## MgZnSe2 (P3m1)
PET-OMat-S (machine-learned potential) results
volume: 25.3 Å³/atom

## γ-MoC (P-6m2), Fe substituting for Mo, 5.56% Fe
PBE results
density of states within about 0.4 eV of the Fermi level: 0.239 states/eV per atom